Within r²SCAN, Hf<sub>0.5</sub>Zr<sub>0.5</sub>O<sub>2</sub>:Ba (Pca2₁, 3.12% cation-site substitution, 1.56% of O sites vacant for charge balance) ((001) film, 0% biaxial strain, Zr<sub>16</sub>Hf<sub>15</sub>BaO<sub>63</sub> SQS cell, homogeneous polarization switching via Pbcm with O crossing the cation planes) (remark: not checked against measurements) is found to have a polarization reversal barrier of 156.8 meV per formula unit, an energy offset of the reversed-polarization state from the starting state, without dopant migration of 0.8 meV per formula unit and a spontaneous polarization P<sub>s</sub> (half the switched charge along c) of 65.4 μC cm⁻².

Within GGA-PBEsol, Hf<sub>0.5</sub>Zr<sub>0.5</sub>O<sub>2</sub>:Sr (Pca2₁, 3.12% cation-site substitution, 1.56% of O sites vacant for charge balance) (film orientation (111), +2% biaxial strain, single quasi-random Zr<sub>16</sub>Hf<sub>15</sub>SrO<sub>63</sub> supercell, lowest unconstrained path located for switching 32 formula units) (remark: not checked against measurements) is found to have a polarization reversal barrier of 20.9 meV per formula unit.

Within r2SCAN+rVV10, Hf<sub>0.5</sub>Zr<sub>0.5</sub>O<sub>2</sub>:Lu (Pca2₁, 6.25% cation-site substitution, 1.56% of O sites vacant for charge balance) ((001)-oriented film at 0% epitaxial strain, biaxial, one Hf<sub>15</sub>Zr<sub>15</sub>Lu<sub>2</sub>O<sub>63</sub> special quasirandom structure, uniform switching through the t-phase) (remark: not checked against measurements) is found to have a polarization reversal barrier of 46.9 meV per formula unit, an energy offset of the reversed-polarization state from the starting state, without dopant migration of 10.9 meV per formula unit and a spontaneous polarization P<sub>s</sub> (half the switched charge along c) of 49.4 μC cm⁻².

Zn-Zr co-doped wurtzite AlN with 8.33% Zn and 8.33% Zr on the cation sites ((0001) film, +2% biaxial strain, Al<sub>40</sub>Zn<sub>4</sub>Zr<sub>4</sub>N<sub>48</sub> SQS cell, homogeneous polarization switching via the h-BN-like structure) was studied in GGA-PBEsol (remark: not checked against measurements), where its polarization reversal barrier equals 197.8 meV per formula unit, its energy offset of the reversed-polarization state from the starting state, without dopant migration equals -1.6 meV per formula unit and its spontaneous polarization P<sub>s</sub> (half the switched charge along c) equals 113.2 μC cm⁻².

Ca-Ge co-doped wurtzite GaN with 4.17% Ca and 4.17% Ge on the cation sites (unstressed, one Ga<sub>44</sub>Ca<sub>2</sub>Ge<sub>2</sub>N<sub>48</sub> SQS, +P to −P along the lowest unconstrained path located, 48 f.u. switched) was studied in r2SCAN+rVV10 (remark: not checked against measurements), where its polarization reversal barrier equals 111.3 meV per formula unit.

wurtzite AlN with Be on 25% of the cation sites and Si on 25% of the cation sites (stress-free, one quasi-random Al24Be12Si12N48 cell, uniform polarization reversal through the layered hexagonal structure) was studied in DFT-LDA (remark: not checked against measurements), where its polarization reversal barrier equals 325.7 meV per formula unit, its energy offset of the reversed-polarization state from the starting state, without dopant migration equals 4.5 meV per formula unit and its spontaneous polarization P<sub>s</sub> (half the switched charge along c) equals 148.6 μC cm⁻².

Within r²SCAN, Y- and W-codoped o-ZrO<sub>2</sub> (Pca2₁), Y at 6.25% and W at 3.12% of the cation sublattice (unstressed, one Zr<sub>29</sub>Y<sub>2</sub>WO<sub>64</sub> SQS, uniform polarization inversion, SA-type oxygen displacement across the cation planes, Pbcm structure on the path) (remark: not checked against measurements) is found to have a polarization reversal barrier of 141.6 meV per formula unit, an energy offset of the reversed-polarization state from the starting state, without dopant migration of 0.8 meV per formula unit and a spontaneous polarization P<sub>s</sub> (half the switched charge along c) of 68.5 μC cm⁻².

Within GGA-PBEsol, wurtzite-structure Al<sub>0.75</sub>Sc<sub>0.25</sub>N with 6.25% anion-site occupancy by oxygen and 2.08% charge-compensating metal-site vacancies ((0001) film, +2% biaxial strain, Al<sub>35</sub>Sc<sub>12</sub>N<sub>45</sub>O<sub>3</sub> SQS cell, homogeneous polarization switching via the h-BN-like structure) (remark: not checked against measurements) is found to have a polarization reversal barrier of 125.8 meV per formula unit and an energy offset of the reversed-polarization state from the starting state, without dopant migration of 8.3 meV per formula unit.

ZrO<sub>2</sub>:Zn (Pca2₁, 3.12% cation-site substitution, 1.56% of O sites vacant for charge balance) ((001) film, +2% biaxial strain, Zr<sub>31</sub>ZnO<sub>63</sub> SQS cell, homogeneous polarization switching via Pbcm with O crossing the cation planes) was studied in r²SCAN (remark: not checked against measurements), where its polarization reversal barrier equals 152.0 meV per formula unit, its energy offset of the reversed-polarization state from the starting state, without dopant migration equals 0.1 meV per formula unit and its spontaneous polarization P<sub>s</sub> (half the switched charge along c) equals 71.8 μC cm⁻².

La- and Ta-codoped o-HfO<sub>2</sub> (Pca2₁), La at 6.25% and Ta at 6.25% of the cation sublattice (film orientation (001), +2% biaxial strain, single quasi-random Hf<sub>28</sub>La<sub>2</sub>Ta<sub>2</sub>O<sub>64</sub> supercell, lowest unconstrained path located for switching 32 formula units) was studied in r2SCAN+rVV10 (remark: not checked against measurements; the path passes a structure below both polar states), where its polarization reversal barrier equals 9.5 meV per formula unit.

polar orthorhombic (Pca21) ZrO2 with Lu on 6.25% of the cation sites and compensating vacancies on 1.56% of the O sites ((001) film at -2% biaxial strain, one quasi-random Zr30Lu2O63 cell, lowest unconstrained path found for polarization reversal in 32 formula units) was studied in r2SCAN+rVV10 (remark: not checked against measurements), where its polarization reversal barrier equals 25.1 meV per formula unit.

polar orthorhombic (Pca21) Hf0.5Zr0.5O2 with Ti on 12.5% of the cation sites ((111) film at +2% biaxial strain, one quasi-random Hf14Zr14Ti4O64 cell, uniform polarization reversal through the tetragonal structure) was studied in HSE06 on r2SCAN+rVV10 geometries (remark: not checked against measurements), where its polarization reversal barrier equals 38.5 meV per formula unit.

Within r²SCAN, Be-Ge co-doped wurtzite AlN with 8.33% Be and 8.33% Ge on the cation sites (zero stress, one Al<sub>40</sub>Be<sub>4</sub>Ge<sub>4</sub>N<sub>48</sub> SQS supercell, coherent switching path through the planar layered-hexagonal structure) (remark: not checked against measurements) is found to have a polarization reversal barrier of 266.2 meV per formula unit, an energy offset of the reversed-polarization state from the starting state, without dopant migration of 0.0 meV per formula unit and a spontaneous polarization P<sub>s</sub> (half the switched charge along c) of 136.8 μC cm⁻².

polar orthorhombic (Pca21) ZrO<sub>2</sub> with La on 3.12% of the cation sites and H on 1.56% of the anion sites (stress-free, single Zr<sub>31</sub>LaO<sub>63</sub>H special quasirandom structure, collective polarization reversal through the nonpolar tetragonal intermediate) was studied in DFT-LDA (remark: not checked against measurements), where its polarization reversal barrier equals 40.4 meV per formula unit, its energy offset of the reversed-polarization state from the starting state, without dopant migration equals 12.1 meV per formula unit and its spontaneous polarization P<sub>s</sub> (half the switched charge along c) equals 53.4 μC cm⁻².

Within r2SCAN+rVV10, polar orthorhombic (Pca21) ZrO2 with Gd on 12.5% of the cation sites and F on 6.25% of the anion sites (stress-free, one quasi-random Zr28Gd4O60F4 cell, uniform polarization reversal through the tetragonal structure) (remark: not checked against measurements; the tetragonal structure is distorted) is found to have a polarization reversal barrier of 44.3 meV per formula unit, an energy offset of the reversed-polarization state from the starting state, without dopant migration of 20.7 meV per formula unit and a spontaneous polarization P<sub>s</sub> (half the switched charge along c) of 46.8 μC cm⁻².

Within DFT-LDA, wurtzite AlN containing 33.3 at.% yttrium relative to total cations (film orientation (0001), +1% biaxial strain, single quasi-random Al<sub>32</sub>Y<sub>16</sub>N<sub>48</sub> supercell, lowest unconstrained path located for switching 48 formula units) (remark: not checked against measurements) is found to have a polarization reversal barrier of 35.0 meV per formula unit.